First-principles data

Co2Ir3Rh3Zr8 in Cm, #8 by DFT (r2SCAN) -> average distance from Rh to its 11 nearest neighbors 2.876 Å, average distance from Ir to its 11 nearest neighbors 2.869 Å